1. Ba3Sc2TeO9 in P63mc: r2SCAN isochoric specific heat at 298 K 0.389 J/(g K)
2. Mn4SiO7 in P63, at 300 K: r2SCAN+U median speed (heat carriers along the best direction) 2.6 km/s, median lifetime (heat carriers along the best direction) 3.4 ps
3. potassium hexafluorobismuthate (KBiF6) in Ia-3: r2SCAN (remark: has imaginary modes) electronic permittivity 2.09, refractive index 1.44, birefringence 0.000, reflectance below the gap 0.033, electronic polarisability 8.72 Å³ per formula unit, highest polar longitudinal frequency 589 cm-1
4. LaTeCl in P4/nmm: r2SCAN+rVV10 nearest neighbours (La–Cl) 3.02 Å, nearest neighbours (La–Te) 3.29 Å
5. AlGeO3 in P-31m, for T = 600 K: r2SCAN lattice thermal conductivity within one 100 nm grain (a) 12 W/(m K), lattice thermal conductivity within one 100 nm grain (b) 12 W/(m K), lattice thermal conductivity within one 100 nm grain (c) 5.1 W/(m K)
6. BiAsTeSe2 in R3m, electrons: HSE06+SOC highest power factor over relaxation time (with a coefficient of at least 100 microvolt per K, 300 K) 1.5 ×10¹⁰ W/(m K² s), highest power factor over relaxation time (with a coefficient of at least 100 microvolt per K, 600 K) 9.2 ×10¹⁰ W/(m K² s), highest power factor over relaxation time (with a coefficient of at least 100 microvolt per K, 900 K) 20 ×10¹⁰ W/(m K² s)
7. BN in F-43m, electrons: HSE06+SOC Seebeck coefficient at 300 K (doping 1e+18 per cm³) -473 μV/K, Seebeck coefficient at 300 K (doping 1e+19 per cm³) -278 μV/K, Seebeck coefficient at 300 K (doping 1e+20 per cm³) -109 μV/K, Seebeck coefficient at 300 K (doping 1e+21 per cm³) -26 μV/K
8. Ni3Cr2O8 in C2221, for T = 600 K: r2SCAN+U frequency below which heat is carried (50%) 71 cm-1, frequency below which heat is carried (90%) 140 cm-1